DFT results

According to PBEsol, ZrAlSb2 [Amm2] has a density of states within about 0.2 eV of the Fermi level of 0.301 states/eV per atom, a mean Fermi velocity of 6.487 10⁵ m/s, a shear modulus (Hill average) of 50.72 GPa, a Young's modulus (Hill average) of 127.5 GPa, a Drude plasma energy (mean over directions) of 4.233 eV and a resistivity times mean free path, ρλ (mean over directions) of 22.19 10⁻¹⁶ Ω m².